Relaxed structures from a DFT study of one Re atom on free-standing monolayer 1T-ZrS2 with one S vacancy in the upper face

They can include metastable forms and reference structures, such as a clean host or a free molecule. Learned potentials proposed many of the starting structures, and made any amorphous part.

A slab (ReS31Zr16, net moment 3 μB), relaxed in r2SCAN+rVV10:
48
Lattice="14.7135 0 0 -7.3568 12.7423 0 0 0 17" pbc="T T F"
S 5.428 11.337 6.579
S 0.284 2.268 6.92
S -5.428 11.727 7.137
S 10.759 2.142 7.178
S 1.738 11.753 7.31
S 3.833 2.267 7.35
S -1.877 5.218 7.438
S -3.692 8.413 7.396
S -0.005 8.439 7.426
S 7.309 8.359 7.377
S -1.818 11.732 7.381
S 7.282 2.229 7.51
S 1.909 5.302 7.469
S 9.174 5.268 7.511
S 3.703 8.465 7.48
Zr 12.969 0.933 7.566
S 5.519 5.419 7.618
Zr 7.278 10.763 8.326
Zr 1.991 1.161 8.442
Zr 3.768 10.857 8.592
Zr 0.04 4.168 8.742
Zr -3.687 10.606 8.722
Zr 9.177 1.026 8.847
Zr 11.001 4.12 8.845
Zr -0.002 10.588 8.814
Zr 5.55 1.061 8.914
Zr -1.849 7.368 8.862
Zr 1.859 7.513 8.913
Zr 9.182 7.471 8.921
Zr 7.341 4.28 9.024
Zr 3.699 4.359 9.017
Zr 5.542 7.621 8.995
S 13.004 2.4 9.784
Re 5.708 12.588 9.866
S 3.52 0.022 10.131
S 9.065 9.736 10.06
S 1.774 3.005 10.182
S -0.016 6.231 10.245
S -1.894 9.551 10.22
S 1.88 9.64 10.208
S 5.639 10.093 10.177
S 11.04 6.28 10.284
S -0.036 12.693 10.305
S 5.493 3.169 10.417
S 9.242 3.163 10.358
S 3.667 6.448 10.421
S 7.365 6.477 10.421
S 3.413 12.647 10.415

A slab (ReS31Zr16, net moment 3 μB), relaxed in r2SCAN+rVV10:
48
Lattice="14.7135 0 0 -7.3568 12.7423 0 0 0 17" pbc="T T F"
S 5.401 11.614 6.723
S 3.804 2.199 7.024
S 10.929 2.158 7.003
S 7.331 8.39 7
S 0.016 2.074 7.078
S 7.326 2.126 7.125
S -1.841 5.311 7.114
S 1.858 5.306 7.144
S 5.503 5.289 7.123
S 9.195 5.312 7.113
S -3.679 8.495 7.113
S -0.016 8.489 7.133
S 3.665 8.484 7.113
S -5.552 11.724 7.073
S -1.833 11.705 7.144
S 1.82 11.68 7.114
Zr 12.793 0.921 8.257
Zr 2.058 1.192 8.288
Zr 7.203 10.618 8.251
Zr 9.219 1.063 8.505
Zr -0.029 4.218 8.537
Zr 1.844 7.456 8.545
Zr 5.526 7.46 8.504
Zr 9.182 7.451 8.548
Zr -3.717 10.611 8.532
Zr 0.02 10.617 8.546
Zr 5.605 1.048 8.632
Zr 11.044 4.226 8.55
Zr 3.708 4.337 8.628
Zr 7.383 4.266 8.574
Zr -1.843 7.432 8.593
Zr 3.744 10.66 8.552
S 3.587 0.046 9.93
S 12.886 3.04 9.881
S 1.833 3.088 9.931
S 9.073 9.645 9.876
S 11.018 0.162 10.019
S 5.526 3.195 10.025
S 9.198 3.192 9.992
S -0.006 6.337 9.988
S 3.678 6.396 10.029
S 7.36 6.378 9.99
S 11.013 6.362 9.986
S 5.652 9.474 10.009
S -1.875 9.574 9.987
S 1.875 9.58 9.994
S 0.017 12.734 10.031
Re 5.611 11.743 10.277

A slab (ReS31Zr16, net moment 3 μB), relaxed in r2SCAN+rVV10:
48
Lattice="14.7135 0 0 -7.3568 12.7423 0 0 0 17" pbc="T T F"
S -5.415 11.621 6.723
S 3.77 2.164 6.999
S 10.895 2.204 7.02
S 7.368 8.395 7
S -0.03 2.079 7.074
S 7.371 2.131 7.121
S -1.873 5.312 7.142
S 1.828 5.316 7.112
S 5.504 5.317 7.11
S 9.196 5.292 7.121
S -3.678 8.489 7.112
S 0.001 8.494 7.131
S 3.666 8.501 7.112
S -1.834 11.683 7.112
S 1.82 11.708 7.142
S 5.541 11.728 7.074
Zr 1.907 0.932 8.254
Zr 12.64 1.197 8.285
Zr 7.502 10.624 8.254
Zr 5.48 1.065 8.501
Zr 0.015 4.224 8.532
Zr 3.658 4.233 8.548
Zr -1.858 7.46 8.546
Zr 5.519 7.457 8.548
Zr 9.174 7.463 8.501
Zr -0.033 10.621 8.546
Zr 3.705 10.616 8.532
Zr 9.093 1.052 8.626
Zr 7.316 4.271 8.573
Zr 10.992 4.341 8.626
Zr 1.83 7.438 8.589
Zr -3.76 10.665 8.552
S 11.112 0.052 9.927
S 1.813 3.045 9.878
S 12.867 3.093 9.927
S 5.626 9.649 9.878
S 3.678 0.166 10.013
S 5.5 3.195 9.989
S 9.173 3.198 10.022
S -0.008 6.341 9.986
S -3.692 6.399 10.028
S 3.686 6.366 9.984
S 7.34 6.381 9.989
S 9.052 9.474 10.013
S -1.888 9.585 9.993
S 1.861 9.578 9.986
S -0.031 12.74 10.028
Re -5.627 11.743 10.277

A slab (ReS31Zr16, net moment 1 μB), relaxed in r2SCAN+rVV10:
48
Lattice="14.7135 0 0 -7.3568 12.7423 0 0 0 17" pbc="T T F"
S 0.185 2.341 6.674
S 5.577 11.352 6.935
S 10.795 2.272 7.005
S -5.551 11.522 7.239
S 3.751 2.192 7.256
S -1.853 5.35 7.253
S 5.671 5.384 7.308
S -1.821 11.66 7.345
S 1.838 11.675 7.297
S 7.411 2.155 7.374
S 1.895 5.266 7.363
S 9.126 5.395 7.377
S 0.027 8.449 7.388
S 3.735 8.372 7.352
S -3.674 8.479 7.412
S 7.373 8.525 7.471
Zr 12.959 1.007 7.676
Zr 1.735 1.021 8.329
Zr -0.038 4.103 8.568
Zr 11.062 4.253 8.607
Zr 3.936 4.356 8.558
Zr 3.692 10.567 8.584
Zr 9.33 1.063 8.717
Zr 5.528 1.05 8.752
Zr -1.833 7.429 8.837
Zr 1.849 7.362 8.847
Zr -3.709 10.646 8.818
Zr 0.013 10.607 8.785
Zr 7.256 10.907 8.848
Zr 7.478 4.217 8.876
Zr 5.604 7.536 8.904
Zr 9.188 7.499 8.902
S 11.545 0.064 9.819
Re 13.972 0.853 9.914
S 12.805 2.998 9.922
S 3.564 0.092 10.052
S 7.436 0.024 10.161
S 9.294 3.13 10.214
S 5.473 3.199 10.186
S 0.015 6.179 10.151
S 3.71 6.263 10.221
S 11.071 6.286 10.212
S -1.822 9.561 10.237
S 1.917 9.57 10.16
S 5.466 9.664 10.237
S 1.089 2.444 10.252
S 7.383 6.361 10.326
S -5.57 9.688 10.256

A slab (ReS31Zr16, net moment 1 μB), relaxed in r2SCAN+rVV10:
48
Lattice="14.7135 0 0 -7.3568 12.7423 0 0 0 17" pbc="T T F"
Re 12.804 3.261 6.686
S 10.835 2.125 7.136
S 0 2.055 7.207
S 3.822 2.23 7.178
S -1.851 5.475 7.247
S 7.356 8.303 7.221
S 1.842 5.324 7.333
S 7.319 2.153 7.369
S 5.531 5.297 7.392
S 9.179 5.298 7.378
S -3.702 8.492 7.377
S -0.005 8.523 7.352
S 3.692 8.502 7.38
S -5.58 11.69 7.357
S -1.834 11.698 7.367
S 1.838 11.668 7.358
S 5.601 11.759 7.454
Zr 2.072 1.235 8.432
Zr 7.369 10.289 8.513
Zr 12.64 1.26 8.623
Zr -0.072 4.203 8.712
Zr 5.601 1.058 8.847
Zr 9.191 1.095 8.806
Zr 11.078 4.231 8.758
Zr 3.672 4.32 8.819
Zr -1.823 7.409 8.83
Zr 1.799 7.432 8.766
Zr 5.466 7.367 8.846
Zr -3.675 10.604 8.779
Zr 0.016 10.623 8.794
Zr 3.675 10.635 8.814
Zr 7.373 4.233 8.888
Zr 9.27 7.331 8.869
S 3.557 0.084 10.113
S 1.816 3.069 10.11
S 11.047 0.051 10.205
S 0.014 6.347 10.222
S -1.859 9.578 10.234
S 1.85 9.567 10.242
S 5.602 9.592 10.173
S 9.118 9.594 10.171
S 7.362 0.006 10.278
S -1.799 3.136 10.314
S 5.484 3.186 10.264
S 9.221 3.187 10.262
S -3.645 6.353 10.295
S 3.642 6.373 10.291
S 7.356 6.377 10.284

A slab (ReS31Zr16, net moment 1 μB), relaxed in r2SCAN+rVV10:
48
Lattice="14.7135 0 0 -7.3568 12.7423 0 0 0 17" pbc="T T F"
Re -0.001 0 6.802
S -0.003 2.28 7.039
S -5.384 11.603 7.037
S 5.381 11.605 7.04
S 3.788 2.189 7.111
S 10.922 2.19 7.113
S 7.355 8.368 7.111
S 7.355 2.144 7.288
S -1.871 5.343 7.266
S 1.866 5.343 7.265
S 5.532 5.301 7.287
S 9.178 5.301 7.289
S -3.666 8.454 7.265
S -0.002 8.496 7.288
S 3.662 8.455 7.265
S -1.798 11.69 7.265
S 1.794 11.691 7.265
Zr 2.004 1.159 8.397
Zr 12.705 1.16 8.398
Zr 7.355 10.428 8.398
Zr 5.554 1.05 8.723
Zr 9.154 1.049 8.724
Zr -0.003 4.229 8.655
Zr 3.684 4.289 8.722
Zr 11.025 4.29 8.724
Zr -1.836 7.437 8.732
Zr 1.832 7.437 8.732
Zr 5.484 7.407 8.722
Zr 9.225 7.408 8.722
Zr -3.696 10.628 8.654
Zr -0.002 10.613 8.733
Zr 3.692 10.629 8.655
Zr 7.354 4.249 8.784
S 3.577 0.041 10.045
S 11.132 0.041 10.047
S 1.823 3.081 10.046
S 12.886 3.081 10.047
S 5.599 9.623 10.045
S 9.11 9.624 10.046
S -0.002 6.324 10.147
S -1.883 9.582 10.147
S 1.879 9.582 10.147
S 7.354 0.01 10.198
S 5.496 3.175 10.166
S 9.213 3.176 10.166
S 3.684 6.368 10.197
S 7.354 6.395 10.165
S 11.025 6.369 10.198

A slab (ReS31Zr16, net moment 3 μB), relaxed in r2SCAN+rVV10:
48
Lattice="14.7135 0 0 -7.3568 12.7423 0 0 0 17" pbc="T T F"
S 5.491 11.202 6.603
S 10.721 2.443 6.868
S -5.477 11.601 6.972
S 0.053 2.194 7.075
Zr 12.638 0.867 7.155
S 3.747 2.19 7.239
S -1.937 5.341 7.197
S 7.321 8.294 7.171
S -3.705 8.432 7.212
S 3.699 8.391 7.249
S 0.043 8.498 7.222
S -1.796 11.747 7.193
S 1.91 11.778 7.17
S 7.292 2.198 7.292
S 1.846 5.325 7.324
S 5.447 5.256 7.382
S 9.096 5.308 7.372
Zr 7.361 10.474 8.244
Zr 1.888 0.921 8.402
Zr -3.636 10.58 8.53
Zr 3.753 10.555 8.468
Zr 9.181 1.198 8.555
Zr -0.144 4.314 8.635
Zr 0.047 10.652 8.59
Zr -1.827 7.488 8.668
Zr 5.518 1.061 8.773
Zr 3.62 4.194 8.782
Zr 11.11 4.215 8.763
Zr 1.81 7.412 8.753
Zr 5.466 7.376 8.813
Zr 9.21 7.386 8.761
Zr 7.332 4.289 8.866
Re -0.742 1.651 9.278
S 11.832 0.366 9.44
S 9.093 9.694 9.938
S 1.963 9.696 10.03
S 5.621 9.749 9.961
S -3.773 12.69 10.016
S 7.476 0.03 10.071
S 1.397 2.809 10.051
S -3.644 6.422 10.147
S -0.028 6.436 10.148
S -1.82 9.634 10.059
S 9.234 3.099 10.181
S 3.634 6.358 10.243
S 5.435 3.14 10.257
S 7.363 6.418 10.258
S -1.856 3.476 10.397

A slab (ReS31Zr16, net moment 3 μB), relaxed in r2SCAN+rVV10:
48
Lattice="14.7135 0 0 -7.3568 12.7423 0 0 0 17" pbc="T T F"
S -0.197 2.437 6.542
S 5.321 11.443 6.568
S 10.874 2.254 6.718
S 8.967 5.448 6.848
S 7.337 8.484 6.844
S -5.413 11.637 6.855
S 1.691 11.667 6.902
S 3.573 8.411 6.971
S 7.179 2.161 7.069
S 5.454 5.305 7.096
S -0.047 8.46 7.06
S -3.665 8.567 7.087
S -1.913 11.77 7.133
S -1.77 5.165 7.224
S 1.922 5.215 7.155
S 3.372 2.028 7.622
Re 0.905 0.741 7.704
Zr 12.833 0.908 7.701
Zr 10.718 4.405 8.07
Zr 7.268 10.692 8.069
Zr 9.166 1.076 8.27
Zr 3.589 10.606 8.28
Zr 5.48 7.509 8.427
Zr 9.116 7.577 8.441
Zr 0.186 3.989 8.509
Zr 7.237 4.279 8.544
Zr -1.896 7.384 8.515
Zr 1.761 7.435 8.545
Zr -0.055 10.613 8.464
Zr -3.704 10.658 8.595
Zr 5.542 1.055 8.671
Zr 3.708 4.364 8.721
S 11.174 0.104 9.51
S -0.412 1.6 9.623
S 9.294 3.221 9.742
S 5.529 9.746 9.71
Zr 2.179 1.419 9.795
S 10.887 6.3 9.8
S 8.978 9.706 9.81
S 7.497 0.015 9.919
S -0.049 6.278 9.892
S 7.304 6.469 9.886
S -1.853 9.518 9.942
S 1.843 9.617 9.873
S 3.718 6.581 9.998
S 5.592 3.239 10.125
S -3.404 12.529 10.362
S 1.937 3.774 10.458

A slab (ReS31Zr16, net moment 3 μB), relaxed in r2SCAN+rVV10:
48
Lattice="14.7135 0 0 -7.3568 12.7423 0 0 0 17" pbc="T T F"
S -2.287 5.532 6.724
S 2.278 5.528 6.728
S -0.001 2.098 7.141
S 3.706 2.157 7.141
S 11.003 2.158 7.142
Zr -0.007 4.676 7.15
S 7.355 8.342 7.144
S -0.002 8.505 7.072
S -3.777 8.554 7.201
S 3.772 8.552 7.201
S -1.898 11.692 7.228
S 1.894 11.692 7.227
S 7.355 2.118 7.259
S 5.569 5.31 7.265
S 9.143 5.31 7.267
S -5.62 11.713 7.366
S 5.616 11.712 7.364
Zr -1.908 7.492 8.471
Zr 1.902 7.489 8.471
Zr 7.354 10.282 8.513
Zr -0.001 10.637 8.548
Zr 1.961 1.222 8.58
Zr 12.748 1.222 8.579
Zr 3.56 4.256 8.585
Zr 11.16 4.255 8.586
Zr 5.558 1.056 8.715
Zr 9.154 1.057 8.717
Zr 5.485 7.317 8.728
Zr 9.225 7.316 8.729
Zr -3.727 10.661 8.732
Zr 3.722 10.661 8.731
Zr 7.357 4.216 8.751
Re -0.008 3.224 9.268
S -0.005 5.844 9.402
S -1.809 9.472 10.017
S 1.805 9.471 10.017
S 3.647 0.02 10.123
S 11.062 0.017 10.123
S 5.457 3.199 10.08
S 9.254 3.199 10.081
S -3.556 6.384 10.066
S 3.553 6.383 10.066
S 5.57 9.543 10.126
S 9.139 9.544 10.126
S -0.002 12.68 10.142
S 7.355 6.354 10.183
S 2.074 3.099 10.267
S 12.63 3.093 10.276

A slab (ReS31Zr16, net moment 3 μB), relaxed in r2SCAN+rVV10:
48
Lattice="14.7135 0 0 -7.3568 12.7423 0 0 0 17" pbc="T T F"
S 0.393 1.815 6.354
S 4.067 2.299 7.333
S 10.703 2.233 7.418
S -5.484 11.399 7.353
S -1.964 5.513 7.512
S 1.937 5.517 7.496
S 7.346 8.284 7.549
S 5.475 11.529 7.472
S -3.723 8.453 7.64
S -1.82 11.701 7.621
S 7.362 2.17 7.692
S 9.124 5.338 7.687
S 5.569 5.359 7.684
S 3.702 8.488 7.672
S -0.008 8.559 7.653
S 1.823 11.719 7.695
Zr 2.27 0.936 8.263
Re 0.022 2.15 8.423
Zr 12.389 0.952 8.582
Zr 7.365 10.352 8.71
Zr -0.002 4.697 8.824
Zr 3.637 4.248 8.99
Zr 11.045 4.258 8.99
Zr -3.67 10.603 9.037
Zr 5.55 1.083 9.114
Zr -1.865 7.539 9.089
Zr 1.839 7.532 9.108
Zr 3.647 10.571 9.12
Zr -0.02 10.657 9.079
Zr 9.059 1.092 9.185
Zr 7.336 4.263 9.218
Zr 5.465 7.367 9.204
Zr 9.241 7.372 9.187
S -1.676 2.997 10.039
S 1.683 2.966 9.989
S 3.491 0.077 10.31
S 5.633 9.644 10.437
S 9.089 9.655 10.42
S 11.117 0.032 10.48
S -1.875 9.623 10.541
S 7.316 0.007 10.613
S 5.418 3.203 10.551
S 9.263 3.224 10.562
S -3.638 6.325 10.552
S 3.638 6.32 10.554
S -0.001 6.448 10.583
S 7.356 6.387 10.646
S 1.835 9.609 10.576

A slab (ReS31Zr16, net moment 3 μB), relaxed in r2SCAN+rVV10:
48
Lattice="14.7135 0 0 -7.3568 12.7423 0 0 0 17" pbc="T T F"
S 0.103 2.171 6.56
S 3.957 2.3 6.568
S 2.051 5.389 6.644
S -1.944 5.285 6.66
S -3.741 8.42 6.744
S 0.043 8.521 6.671
S -5.646 11.468 6.702
S -1.821 11.661 6.681
S 7.402 2.189 6.895
S 9.158 5.264 6.918
S 5.651 5.331 6.994
S 7.309 8.48 6.956
S 3.807 8.709 7.083
S 2.061 11.624 7.084
S 11.055 1.932 7.21
Zr 2.069 1.024 7.639
Zr 0.079 4.324 7.88
Zr -1.756 7.443 8.099
Zr 1.883 7.416 8.115
Zr -3.618 10.585 8.089
Zr 5.496 1.027 8.186
Zr 11.061 4.325 8.228
Zr -0.025 10.602 8.191
Zr 3.676 4.182 8.256
Zr 9.252 7.364 8.326
Zr 8.905 0.966 8.418
Zr 7.499 10.427 8.403
Zr 7.35 4.201 8.524
Zr 5.493 7.367 8.489
S 6.083 12.539 8.577
Re -0.152 1.845 8.89
Zr 3.535 10.594 8.884
S 1.792 3.019 9.448
Zr 11.822 1.407 9.466
S 0.038 6.371 9.508
S -3.792 12.741 9.458
S -1.895 9.5 9.582
S 3.584 6.33 9.737
S -3.589 6.389 9.696
S 5.46 3.103 9.769
S 9.366 3.1 9.849
S 1.64 9.408 9.83
S -5.418 9.569 9.778
S -0.26 12.611 9.776
S -1.63 3.48 9.885
S 7.44 6.359 9.871
S 5.624 9.524 9.925
S 2.954 12.47 10.44

A slab (ReS31Zr16, net moment 3 μB), relaxed in r2SCAN+rVV10:
48
Lattice="14.7135 0 0 -7.3568 12.7423 0 0 0 17" pbc="T T F"
S 0.109 2.157 6.516
S -5.422 11.304 6.55
S 4.018 2.338 6.661
S -1.686 11.65 6.838
S -3.676 8.34 6.93
S -2.029 5.233 7.035
S 1.884 5.304 6.964
S 0.041 8.464 6.977
S 7.511 2.205 7.115
S 7.317 8.508 7.056
S 5.513 5.348 7.164
S 9.159 5.285 7.183
S 3.734 8.633 7.191
S 2.003 11.765 7.207
Zr 2.128 0.855 7.462
S 11.077 2.079 7.515
S 5.658 12.254 7.703
Zr -0.049 4.045 8.149
Zr -3.544 10.523 8.198
Zr 5.523 1.044 8.27
Zr 7.509 10.666 8.311
Zr -1.77 7.352 8.416
Zr 1.823 7.354 8.441
Zr 0.074 10.591 8.406
Zr 3.574 4.138 8.479
Zr 9.209 7.445 8.477
Zr 7.26 4.303 8.648
Zr 5.491 7.472 8.616
Re -0.01 1.141 8.696
Zr 9.03 1.111 8.741
Zr 10.969 4.311 8.732
Zr 3.702 10.66 8.76
S -3.788 12.739 9.434
Zr 12.355 1.229 9.501
S 1.657 2.698 9.556
S 0.025 6.275 9.802
S -1.844 9.555 9.771
S -5.44 9.736 9.801
S 5.416 3.063 9.901
S 3.628 6.272 9.92
S -0.195 12.657 9.915
S 7.386 6.44 10.017
S -3.672 6.544 9.986
S 1.795 9.501 9.954
S 5.705 9.624 9.962
S 9.111 3.237 10.159
S -1.78 3.548 10.174
S 3.26 12.55 10.484

A slab (ReS31Zr16, net moment 3 μB), relaxed in r2SCAN+rVV10:
48
Lattice="14.7135 0 0 -7.3568 12.7423 0 0 0 17" pbc="T T F"
S 0.207 2.448 6.543
S -5.309 11.458 6.565
S 3.853 2.268 6.724
S 5.757 5.46 6.849
S 7.388 8.497 6.847
S -1.676 11.681 6.905
S 5.427 11.651 6.858
S -3.559 8.423 6.97
S 7.546 2.173 7.072
S 9.27 5.318 7.094
S 0.061 8.471 7.065
S 3.677 8.58 7.095
S 1.925 11.783 7.135
S -1.909 5.227 7.152
S 1.785 5.176 7.23
S 11.354 2.037 7.626
Re 13.821 0.755 7.709
Zr 1.891 0.921 7.704
Zr 4.01 4.416 8.077
Zr 7.46 10.703 8.073
Zr 5.557 1.088 8.277
Zr -3.577 10.62 8.276
Zr 9.249 7.52 8.425
Zr 5.611 7.586 8.446
Zr -0.176 4 8.511
Zr 7.491 4.291 8.547
Zr -1.751 7.447 8.547
Zr 1.903 7.392 8.522
Zr 0.066 10.622 8.471
Zr 3.719 10.672 8.593
Zr 9.182 1.071 8.671
Zr 11.019 4.374 8.715
S 3.552 0.113 9.513
S 0.424 1.613 9.628
S 5.435 3.232 9.748
S -5.515 9.756 9.709
Zr 12.548 1.43 9.8
S 3.841 6.313 9.805
S 5.748 9.716 9.813
S 7.23 0.027 9.921
S 0.059 6.29 9.897
S 7.423 6.482 9.886
S 1.868 9.531 9.944
S -1.834 9.629 9.878
S -3.708 6.592 9.998
S 9.135 3.249 10.13
S 3.414 12.54 10.362
S -1.926 3.787 10.457

A slab (ReS31Zr16, net moment 1 μB), relaxed in r2SCAN+rVV10:
48
Lattice="14.7135 0 0 -7.3568 12.7423 0 0 0 17" pbc="T T F"
S 5.472 5.05 6.676
S -5.441 11.682 6.681
S 1.629 11.707 6.675
S 10.998 2.053 6.847
S -1.874 5.247 6.834
S 9.153 5.249 6.847
S 3.685 8.456 6.822
S -0.017 2.045 6.879
S 3.633 2.042 6.885
S 7.273 2.033 6.859
S 1.804 5.216 6.852
S -0.061 8.447 6.852
S -3.718 8.455 6.879
S 7.271 8.514 6.906
S 5.529 11.533 6.906
S -1.896 11.618 6.885
Zr 5.488 7.056 7.951
Zr 3.374 10.717 7.95
Zr 7.615 10.725 8.148
Zr 1.799 7.367 8.239
Zr 12.839 0.996 8.276
Zr 9.116 1.061 8.309
Zr 3.598 4.096 8.34
Zr 7.354 4.115 8.309
Zr -0.045 4.173 8.277
Zr 11.015 4.192 8.267
Zr -1.889 7.367 8.276
Zr 9.158 7.371 8.276
Zr -0.134 10.559 8.339
Zr 1.82 0.987 8.39
Zr 5.45 0.98 8.358
Zr -3.716 10.575 8.39
S 7.216 6.328 9.635
S 3.74 6.368 9.622
S 1.904 9.548 9.621
S 3.608 12.577 9.634
S 12.824 3.119 9.73
S -0.007 6.325 9.709
S 10.99 6.297 9.73
S 1.79 3.133 9.809
S 5.498 3.148 9.767
S 9.175 3.13 9.776
S 9.099 9.377 9.827
S -1.872 9.476 9.808
S -0.005 12.68 9.766
S 7.19 12.683 9.827
S -3.608 12.74 9.901
Re -5.546 11.621 10.325

A slab (ReS31Zr16, net moment 5 μB), relaxed in r2SCAN+rVV10:
48
Lattice="14.7135 0 0 -7.3568 12.7423 0 0 0 17" pbc="T T F"
S 0.024 2.179 6.678
S 7.092 2.204 6.677
S 3.579 8.29 6.683
S 9.105 5.294 6.847
S -3.765 8.486 6.836
S 7.26 8.485 6.847
S 1.795 11.697 6.823
S 10.994 2.035 6.9
S 3.568 2.117 6.886
S -1.91 5.287 6.877
S 1.741 5.285 6.886
S 5.378 5.272 6.86
S -0.083 8.455 6.855
S -5.61 11.696 6.874
S -1.951 11.691 6.85
S 5.379 11.753 6.901
Zr 8.84 1.217 7.95
Zr 3.598 10.297 7.955
Zr 13.078 1.221 8.144
Zr -0.092 10.609 8.241
Zr 5.333 1.06 8.343
Zr 10.945 4.235 8.274
Zr 7.221 4.301 8.31
Zr 1.707 7.339 8.347
Zr -1.938 7.415 8.274
Zr 5.459 7.352 8.313
Zr 9.119 7.433 8.271
Zr -3.781 10.61 8.268
Zr 7.263 10.611 8.271
Zr 1.749 1.075 8.387
Zr -0.072 4.227 8.384
Zr 3.557 4.222 8.36
S 7.372 0.047 9.622
S 9.076 3.076 9.635
S 1.848 9.61 9.626
S 5.328 9.571 9.638
S 10.934 6.361 9.73
S 9.1 9.541 9.726
S -1.9 9.566 9.706
S 5.463 3.178 9.77
S 12.656 3.179 9.82
S -0.104 6.371 9.807
S 3.608 6.39 9.774
S 7.289 6.372 9.776
S 7.207 12.619 9.82
S -3.765 12.716 9.805
S 1.857 3.241 9.9
Re -0.08 2.12 10.323

A slab (ReS31Zr16, net moment 3 μB), relaxed in r2SCAN+rVV10:
48
Lattice="14.7135 0 0 -7.3568 12.7423 0 0 0 17" pbc="T T F"
S 5.569 11.132 6.677
S 0.036 2.25 7.011
S 3.831 2.257 7.088
S 7.248 2.271 7.146
S 10.84 2.349 7.128
S -5.548 11.457 7.082
Zr 12.738 0.773 7.243
S 3.67 8.377 7.234
S -1.828 11.674 7.205
S -1.983 5.37 7.3
S 1.815 5.367 7.295
S -3.73 8.449 7.316
S -0.023 8.498 7.301
S 1.987 11.787 7.296
S 5.467 5.274 7.359
S 9.136 5.372 7.442
S 7.313 8.51 7.411
Zr 1.978 0.908 8.168
Zr 8.96 1.27 8.455
Zr 3.776 10.439 8.528
Zr -0.143 4.358 8.649
Zr 0.02 10.663 8.636
Zr 5.448 1.061 8.653
Zr -3.717 10.607 8.662
Zr 7.173 10.964 8.729
Zr 3.57 4.19 8.752
Zr 1.793 7.404 8.808
Zr 5.522 7.392 8.775
Zr -1.866 7.512 8.776
Zr 9.112 7.519 8.826
Zr 7.277 4.339 8.854
Zr 11.014 4.328 8.908
Re -0.414 1.455 9.236
S 5.231 12.648 9.632
S 1.563 2.835 9.92
S 3.577 0.043 9.989
S 7.389 0.065 10.037
S 5.466 9.535 10.138
S -1.825 9.655 10.138
S 1.923 9.654 10.071
S 9.068 9.765 10.121
S 5.408 3.132 10.184
S 9.168 3.069 10.171
S -1.798 3.261 10.214
S 3.608 6.297 10.205
S -0.045 6.385 10.213
S -3.703 6.443 10.268
S 7.305 6.376 10.323

A slab (ReS31Zr16, net moment 3 μB), relaxed in r2SCAN+rVV10:
48
Lattice="14.7135 0 0 -7.3568 12.7423 0 0 0 17" pbc="T T F"
S 10.663 2.409 6.627
S 5.717 11.288 6.664
S 3.729 8.383 6.92
S 1.87 11.721 6.886
S 0.047 8.44 7.025
S 7.239 2.118 7.097
S -1.697 5.196 7.129
S 5.59 5.217 7.065
S 9.259 5.319 7.146
S 7.461 8.508 7.11
Zr 12.525 0.92 7.182
S 1.887 5.185 7.152
S -3.556 8.569 7.213
S -1.91 11.652 7.239
S 0.214 1.887 7.37
S 3.579 2.004 7.39
Zr 3.662 10.515 8.235
Zr 9.141 1.089 8.361
Zr 5.581 7.361 8.379
Zr 0.173 10.57 8.409
Zr 11.203 4.076 8.532
Zr -1.735 7.293 8.525
Zr 1.866 7.321 8.456
Zr 3.762 4.269 8.579
Zr 7.46 4.262 8.579
Zr 9.3 7.399 8.553
Zr 7.123 10.552 8.621
Zr 5.537 1.048 8.713
Zr -0.005 4.123 8.776
Zr -3.324 10.453 8.906
Zr 1.858 1.344 9.197
S 11.423 0.175 9.353
Re 13.643 1.61 9.356
S 1.994 9.554 9.835
S 9.283 3.069 9.92
S 3.772 6.438 9.932
S 5.414 9.518 9.919
S -5.523 9.644 9.857
S 0.185 12.691 9.93
S -3.601 6.331 9.954
S 0.099 6.44 10.033
S 7.381 6.386 9.96
S 5.625 3.202 10.054
S -1.547 9.446 10.113
S -7.206 12.508 10.161
S -3.603 12.644 10.181
S 2.043 3.477 10.324
S -1.89 3.502 10.373

A slab (ReS31Zr16, net moment 3 μB), relaxed in r2SCAN+rVV10:
48
Lattice="14.7135 0 0 -7.3568 12.7423 0 0 0 17" pbc="T T F"
S -5.573 11.132 6.674
S -0.043 2.25 7.01
S 3.869 2.349 7.132
S 10.876 2.257 7.089
S 5.542 11.457 7.084
Zr 1.969 0.773 7.241
S 7.46 2.271 7.151
S -3.674 8.376 7.233
S 1.825 11.674 7.208
S -1.819 5.367 7.294
S 1.98 5.369 7.302
S 3.726 8.449 7.32
S 0.02 8.498 7.302
S -1.989 11.788 7.296
S 9.24 5.275 7.36
S 5.573 5.372 7.446
S 7.396 8.511 7.412
Zr 12.73 0.908 8.168
Zr 5.749 1.269 8.46
Zr -3.779 10.44 8.525
Zr 0.137 4.357 8.648
Zr -0.022 10.662 8.639
Zr 9.26 1.061 8.656
Zr 3.714 10.606 8.668
Zr 7.537 10.963 8.727
Zr 11.139 4.191 8.751
Zr -1.796 7.404 8.807
Zr 9.186 7.392 8.774
Zr 1.861 7.511 8.778
Zr 5.597 7.519 8.829
Zr 3.694 4.327 8.912
Zr 7.432 4.339 8.857
Re 0.411 1.455 9.234
S -5.234 12.648 9.63
S -1.568 2.836 9.919
S 11.133 0.044 9.992
S 7.32 0.064 10.041
S -5.468 9.537 10.136
S -1.928 9.653 10.07
S 1.82 9.654 10.141
S 5.644 9.766 10.124
S 5.541 3.069 10.175
S 9.303 3.133 10.186
S 1.792 3.26 10.216
S -3.612 6.297 10.204
S 0.039 6.384 10.213
S 3.699 6.444 10.272
S 7.406 6.377 10.326
